[r2SCAN+rVV10] a-Hf2Si2O5N2, reaction Si-N + HBr → Si-Br + H-N of one molecule with one Si-N bond, at one 1.78 Å bond picked for a low product and as typical, with the attacked Si bonded to 3 O and 1 N, and the leaving N to 3 Si at angles of 116° and 120° to the bond (remark: this method missed its lab check on reaction energies; a learned potential made the glass; the search is unsure in glasses with a metal; the molecule falls apart with next to no barrier): change in Gibbs free energy on reaction at 1 bar per gaseous species and 25 °C = 0.11 eV, change in Gibbs free energy on reaction at 1 bar per gaseous species and 400 °C = 0.74 eV, change in Gibbs free energy on reaction at 1 bar per gaseous species and 900 °C = 1.54 eV
[r2SCAN+rVV10] amorphous SiOCN with 11% H (modelled as Si40O40N18C10H14), reaction Si-O + HBr → Si-Br + H-O of one molecule with one Si-O bond, at one 1.62 Å bond picked as typical, with the attacked Si bonded to 3 O and 1 N, and the leaving O to 2 Si at an angle of 120° to the bond (remark: this method missed its lab check on reaction energies; the glass is a bond-switching model; the attacked bond doesn't fully break): change in Gibbs free energy on reaction at 1 bar per gaseous species and 25 °C = 2.16 eV, change in Gibbs free energy on reaction at 1 bar per gaseous species and 400 °C = 2.75 eV, change in Gibbs free energy on reaction at 1 bar per gaseous species and 900 °C = 3.50 eV